Simulation summary

compound, case, method, remark, result
gaseous trichlorosilane (SiHCl3), "Cl atom (bonded to Si; one of 3 alike), isolated molecule", CCSD(T) with a fixed core hole on r2SCAN+rVV10 geometries, -, Cl 2p3/2 core-level shift (CLS) from the line of Cl bound to H in gas-phase HCl -0.71 eV
amorphous In-Zn oxide (In:Zn = 1:3), "O atom (bonded to 2 In and 2 Zn; 2.77 Å from the defect) at an O vacancy (charge +2; the missing O was bonded to 1 In and 4 Zn; nearest metals Zn at 2.0 Å, Zn at 2.1 Å, Zn at 2.3 Å, In at 2.4 Å and Zn at 3.0 Å)", r²SCAN, "not checked against measurements; a learned potential made the glass; includes a lasting rearrangement of the glass; without the cell's charged background, about 0.2 eV higher per unit of positive charge; with the core hole its sign may differ", "O 1s BE shift (initial state only) vs. mean O BE of the defect-free film 0.22 eV; O 1s binding energy shift in the initial-state approximation, relative to the same atom without the defect -0.24 eV"
NiCp(NO) adsorbed on Al/Ni-terminated NiAl(110) precovered with 3.0 (Cp) per nm², 1.64 nm² cell, optB88-vdW//rev-vdW-DF2, the same calculation in rev-vdW-DF2 missed its lab check on clean surfaces, adsorption energy (negative values indicate binding) -1.93 eV
reaction AlH2(EtCp)* → AlH2* + (EtCp)* on Al-terminated Ni2Al3(10-11), -, r2SCAN+rVV10//rev-vdW-DF2, "the same calculation in rev-vdW-DF2 missed its lab check; an adsorbate's ring lies on the surface, and has nearly left its metal", barrier height from the adsorbed reactant to the transition state 0.63 eV